crystal & symmetry & system & functional & remark & result \\
\hline
CNbSiTi & P4/mmm, tetragonal & - & GGA-PBE & - & mass density 5.486 g/cc; avg. NN distance r_NN 2.366 Å; lattice parameter a 3.346 Å; c 4.890 Å; ⟨d_NN⟩ (Ti site, 6-fold coordination) 2.392 Å \\
SSeW & - & ultrathin sheet, in-plane ε_xx = ε_yy = -0.75% & GGA-PBE & doubtful & E_vac − E_CBM 3.98 eV \\
Hf3Zr2C5 & R-3m & +3.6% shear strain between [0001] and [1-100] & r²SCAN & - & average DOS within approximately ±0.2 eV of the Fermi level 0.122 states/eV per atom \\
S3Se5Sn2W2 & P3m1, trigonal & - & PBE+D3(BJ) & - & enthalpy of formation -0.31 eV per atom \\
Co3Ge2PdSi2 & Pm, monoclinic & - & GGA-PBEsol & - & enthalpy of formation -0.46 eV per atom \\
Al2Ba3Hf3N2 & P-4m2, tetragonal & - & GGA-PBE & - & volume 23.8 A^3/atom \\
CuO3Sr2 & Immm, orthorhombic & - & GGA-PBE & - & average DOS within approximately ±0.2 eV of the Fermi level 0.124 states/eV per atom \\
CCaN2 & R-3m, rhombohedral & - & PW91 & - & reciprocal of the direction-averaged inverse hole effective mass 0.882 m₀ \\